Computed values

crystal & system & theory & remark & result \\
\hline
Cl diffusion along the Rh(111)/N-terminated TiN(111) coincidence interface & matched at 16:13 surface cells, rotated by 13.9°, TiN strained by -0.4% and -0.4% & DFT (r2SCAN) & this method missed its lab check; an idealized interface & relative stability of substitutional Cl (energy above the lowest-energy Cl state there) 0.06 eV; relative energy of the substitutional Cl–vacancy pair on Rh sites, referenced to the most stable Cl state there 0.00 eV \\
Cl diffusion along the coincidence interface of Rh(111) with two sheets of graphene & matched at 13:16 surface cells, rotated by 13.9°, graphene strained by -1.6% and -1.6% & r2SCAN+rVV10 & the same calculation in r2SCAN missed its lab check; an idealized interface & relative stability of substitutional Cl (energy above the lowest-energy Cl state there) 0.00 eV; relative energy of the substitutional Cl–vacancy pair on Rh sites, referenced to the most stable Cl state there 0.52 eV; relative stability of the Cl interstitial/interstitialcy (energy above the lowest-energy Cl state there) 0.00 eV \\
Cl diffusion along the Σ5 (001) twist grain boundary in bcc Mo & - & RPBE & the same calculation in r2SCAN missed its lab check & relative stability of substitutional Cl (energy above the lowest-energy Cl state there) 0.08 eV; relative energy of the substitutional Cl–vacancy pair on Mo sites, referenced to the most stable Cl state there 0.79 eV; relative stability of the Cl interstitial/interstitialcy (energy above the lowest-energy Cl state there) 0.00 eV \\
diffusion of Cl along the (10-11)[1-210] symmetric tilt GB in hcp Ru & - & DFT (r2SCAN) & this method missed its lab check & relative stability of substitutional Cl (energy above the lowest-energy Cl state there) 0.00 eV; relative energy of the substitutional Cl–vacancy pair on Ru sites, referenced to the most stable Cl state there 0.63 eV; relative stability of the Cl interstitial/interstitialcy (energy above the lowest-energy Cl state there) 1.67 eV \\